First-principles data

Crystal	Space group	Method	Lattice constant a [Å]	Lattice constant b [Å]	Lattice constant c [Å]	Density [g/cm³]	Mean distance to the nearest neighbour [Å]
diindium pentatelluride (In2Te5)	Cmc2_1	r2SCAN+rVV10	4.324	16.66	13.68	5.846	2.818